First-principles data

compound	symmetry	system	functional	remark	result
BaF2	Fm-3m	(100) surface, fluorite-type structure, 15.5 Å slab, relaxed in the 1×1 cell, a cut that shares one atomic plane's atoms between the two sides, with F outermost on both sides, for the F atom 2.43 Å below the outermost atom	r2SCAN	-	atomic displacement along the outward surface normal from the bulk-truncated position 0.11 Å; lateral displacement relative to the bulk-terminated position 0.06 Å; Bader charge -0.85 e; minimum F-Ba distance 2.578 Å
SiC	P63mc	(10-10) surface, wurtzite structure, 18.6 Å slab, relaxed in the 1×1 cell, cut between atomic planes 1.77 Å apart, with Si and C outermost on both sides, for the Si atom 0.15 Å below the outermost atom	r2SCAN	-	atomic displacement along the outward surface normal from the bulk-truncated position -0.25 Å; lateral displacement relative to the bulk-terminated position 0.11 Å; Bader charge 2.53 e; minimum Si-C distance 1.725 Å
BAs(111) slab	F4̄3m	B termination, outermost surface B site, 19.3 Å slab with As-terminated back face, cleaved at a 2.07 Å interplanar gap, geometry optimized with 1×1 periodicity	r2SCAN	may depend on the slab's thickness	atomic displacement along the outward surface normal from the bulk-truncated position -0.22 Å; lateral displacement relative to the bulk-terminated position 0.00 Å; Bader charge 0.22 e; minimum B-As distance 1.999 Å; local magnetic moment 0.32 μB
ZrSi₂(101) slab	Cmcm	C49 structure, axes c < a < b, 13.0 Å slab, relaxed in the 1×1 cell, a cut that shares one atomic plane's atoms between the two sides, with Si outermost on one side and Zr and Si on the other, on the side cut with Zr and Si outermost, for the Si atom 1.04 Å below the outermost atom	r2SCAN	may depend on the slab's thickness	atomic displacement along the outward surface normal from the bulk-truncated position -0.86 Å; lateral displacement relative to the bulk-terminated position 1.50 Å; Bader charge -0.35 e; minimum Si-Si distance 2.386 Å
Ti2AlN	P63/mmc	(10-10) surface, MAX-phase structure, 15.5 Å slab, relaxed in the 1×1 cell, a corrugated cut whose sides interlock by 0.86 Å, with Al outermost on both sides, for the Ti atom 0.79 Å below the outermost atom	r2SCAN	-	atomic displacement along the outward surface normal from the bulk-truncated position -0.15 Å; lateral displacement relative to the bulk-terminated position 0.01 Å; Bader charge 1.18 e; minimum Ti-N distance 2.031 Å
Ni	Fm3̄m	kink in the close-packed type-B ledge, whose riser is a triangular microfacet, on the (111) surface, for the nickel atom having 10 neighbors in a 2.94 Å radius, on the unreconstructed high-index (9 11 5) face with one kink every 6.1 Å and 7.1 Å wide terraces	PBEsol	-	outward displacement from the bulk position normal to the vicinal surface 0.03 Å; mean bond-length relaxation (d − d_bulk)/d_bulk -0.3 %; mean energy of the filled d states (E_F set to zero) -1.92 eV; local magnetic moment 0.65 μB
ZrB₂(101̄1) slab	P6/mmm	AlB₂-type, slab thickness 17.4 Å, relaxation in 1×1 periodicity, cleavage between layers 1.45 Å apart, B outermost on each face, B lying 0.51 Å under the outermost atom	r2SCAN	-	atomic displacement along the outward surface normal from the bulk-truncated position 0.08 Å; lateral displacement relative to the bulk-terminated position 0.07 Å; Bader charge -0.66 e; minimum B-B distance 1.772 Å
Al	Fm-3m	kink in the A step (close-packed, with a square microfacet) on the (111) surface, unreconstructed, from the vicinal (9 7 13) surface with kinks 7.1 Å apart and terraces 9.5 Å wide, for the Al atom with 6 neighbours within 3.41 Å	PBEsol	-	outward displacement from the bulk position normal to the vicinal surface -0.12 Å; mean bond-length relaxation (d − d_bulk)/d_bulk -2.6 %